DFT results

When an O atom (bonded to 1 In, 1 Ga and 2 Zn; 3.17 Å from the defect) at interstitial H (charge -1; as a hydroxyl; nearest metals Ga at 2.6 Å, Zn at 2.6 Å, Zn at 2.8 Å, In at 2.9 Å and In at 3.1 Å) in amorphous InGaZnO4 is calculated with LAK on r2SCAN geometries (remark: such values missed their lab check; a learned potential made the glass; metals trap two of the electrons, and in HSE06 such forms are almost never as stable as charge +1), the NQCC C_Q for ¹⁷O is -2.32 MHz.